[PBE] A15 Zr3Au (Pm-3n): D(E) averaged from about 0.4 eV below to about 0.4 eV above EF = 1.003 states/eV per atom
[r²SCAN] ferrite (Fe), (0 0 1) facet, 9.9 Å film (remark: doubtful: it includes the strain energy of another functional's geometry): surface energy γ = 2.32 J/m² [experiment: Fe (Im-3m): mean surface energy 2.1 J/m² (generally measured just below the melting point)]
[PBE+D3(BJ)] SnPtSe4 (C2/c), sheet, 2 layers: cleaving energy = 0.46 J/m²
[revPBE] columbite TiO2, (1 0 0) facet, 4.6 Å film (remark: doubtful: it includes the strain energy of another functional's geometry): surface energy γ = 0.82 J/m² [experiment: TiO2 (rutile, P42/mnm): mean surface energy 2.2 J/m² (anhydrous surface)]
[SevenNet-0 (machine-learned potential)] TiZr2Pb3O9 (Cm, #8): heat of formation = -2.42 eV atom⁻¹
[HSE06] Sn2ZrS6, Sb-for-Sn substitution (Sb_Sn) in a sheet, 1 in 6: ionization potential = 6.12 eV
[r²SCAN] delta-WN (P-6m2, #187), P-for-N substitution (P_N), 1 in 18 (remark: doubtful: it includes the strain energy of another functional's geometry): ΔE_sub = 1.00 eV
[rev-vdW-DF2] WNbSe4 (P-6m2, #187), neutral Se-site vacancy (V_Se) (next to 3 W), 24-atom cell (remark: doubtful): D(E) averaged from about 0.4 eV below to about 0.4 eV above EF = 0.492 states/eV per atom
[PBEsol] Fe2CoNiB2 (Fmm2), (110) surface, 5.3 Å film: work function = 4.63 eV
[PET-OMat-S (machine-learned potential)] Pb2SeTe (R-3m): heat of formation = -0.49 eV atom⁻¹
[PBE+D3(BJ)] ZnMgO2 (Pmn21, #31), (1 0 0) facet, 5.0 Å film: ionization potential = 5.52 eV
[PBEsol] InB2N3 (Cmc21, #36), Si-for-B substitution (Si_B) (site 2 of 2), 1 in 16: cell length a = 2.792 Å, b = 16.43 Å, cell parameter along the c axis = 4.424 Å, average distance from the dopant site to its 4 nearest neighbors = 1.755 Å, volume change per atom = 2.174 %
[LDA] NbHfCN (R3m, #160), Zr-for-Hf substitution (Zr_Hf), 1 in 7: D(E) averaged from about 0.4 eV below to about 0.4 eV above EF = 0.309 states/eV per atom
[BLYP] NiCoFe2 (P4/mmm, #123), (1 1 0) facet, 8.1 Å film (remark: doubtful: it includes the strain energy of another functional's geometry): surface energy γ = 1.38 J/m²
[PBEsol] La4AgAuCu2Se8 (P2): theoretical energy band gap = 0.94 eV
[PBEsol] CuZnAl4 (I422), (100) surface, 9.3 Å film: work function = 4.21 eV